Computed values

compound & space group & case & functional & electron work function [eV] \\
\hline
NiZn$_{3}$ & Pm$\bar{3}$m, no. 221 & (211) surface plane, without spin polarization & r2SCAN meta-GGA & 4.46 \\
KPtGa$_{6}$ & P4/mmm, no. 123 & (102) surface plane & r2SCAN meta-GGA & 3.80 \\
Ta$_{2}$PtC & P6$_{3}$/mmc, no. 194 & (10$\bar{1}$0) surface plane & r2SCAN meta-GGA & 4.24 \\
Ni$_{4}$CuGa$_{3}$ & Im$\bar{3}$m, no. 229 & (211) surface plane, without spin polarization & r2SCAN meta-GGA & 4.77 \\
ZrPt$_{2}$Cu & Pmmn, no. 59 & (100) surface plane & r2SCAN meta-GGA & 4.40 \\
Hf$_{4}$AgHg$_{2}$N$_{2}$ & P2/m, no. 10 & (001) surface plane & r2SCAN meta-GGA & 4.29 \\
LiPd$_{2}$Al & Fm$\bar{3}$m, no. 225 & (210) surface plane & r2SCAN meta-GGA & 3.87 \\
Sc$_{2}$Ta$_{2}$W$_{3}$Re$_{2}$ & P$\bar{3}$m1, no. 164 & (10$\bar{1}$0) surface plane & r²SCAN+rVV10 & 3.70 \\
TmRu$_{2}$Si$_{2}$ & I4/mmm, no. 139 & (001) surface plane & r2SCAN meta-GGA & 2.64 \\
Nb$_{6}$As$_{2}$S$_{7}$ & P$\bar{6}$2m, no. 189 & (0001) surface plane & r2SCAN meta-GGA & 5.86 \\
Ta2ReSn & P4/nmm & (001) surface & r2SCAN meta-GGA & 5.01 \\
CoPd & Cmcm, no. 63 & (061) surface plane & RPBE & 4.59 \\